Simulation summary

According to DFT (r2SCAN), the (10-10) surface plane of calcium vanadium germanide CaVGe₃ [P6₃/mmc] (21.3 Å film) has a nearest-neighbor distance averaged over all atoms of 2.630 Å, a film thickness (nucleus to nucleus) of 20.24 Å and a min. internuclear distance of 2.517 Å.
According to DFT (r2SCAN), the (001) surface of ScTi3 [Pmmn] (15.7 Å film) has a nearest-neighbor distance averaged over all atoms of 2.854 Å, a film thickness (nucleus to nucleus) of 14.46 Å and a min. internuclear distance of 2.767 Å.
At the DFT (r2SCAN) level, the (100) surface plane of intermetallic Sc₃Mo₄ [I4/mmm] (7.9 Å film) shows a nearest-neighbor distance averaged over all atoms of 2.668 Å, a film thickness (nucleus to nucleus) of 6.709 Å and a min. internuclear distance of 2.444 Å.
According to DFT-PBEsol, a (101) film of Pt4AgCu5 (about 8 Å thick ({501} on the underlying tetragonal axes), with Co for the outermost Cu) has a nearest-neighbor distance averaged over all atoms of 2.521 Å, a vertical distance between the top and bottom atoms of 7.616 Å and a substituent–host nearest-neighbor distance in the film of 2.410 Å.
At the DFT (r2SCAN) level, the (100) surface plane of tantalum vanadium germanide TaVGe [P4/nmm] (5.4 Å film) shows a nearest-neighbor distance averaged over all atoms of 2.552 Å, a film thickness (nucleus to nucleus) of 3.877 Å and a min. internuclear distance of 2.456 Å.
According to hybrid DFT (HSE06), the (010) surface of ScWN3 [P21/m] (5.2 Å film) has a nearest-neighbor distance averaged over all atoms of 1.884 Å, a film thickness (nucleus to nucleus) of 3.775 Å and a min. internuclear distance of 1.711 Å.
At the DFT (r2SCAN) level, the (10-10) surface plane of BaMnP₂Se₈ [P-3] (5.3 Å film) shows a nearest-neighbor distance averaged over all atoms of 2.388 Å, a film thickness (nucleus to nucleus) of 3.562 Å and a min. internuclear distance of 2.199 Å.
At the DFT (r2SCAN) level, the (001) surface of ScHf4N4 [I4/m] (6.7 Å film) shows a nearest-neighbor distance averaged over all atoms of 2.182 Å, a film thickness (nucleus to nucleus) of 4.689 Å and a min. internuclear distance of 2.137 Å.